DFT-PBEsol predicts that EuHg (Pm-3m) (started as Pnma) has a net moment of 3.50 μB/atom.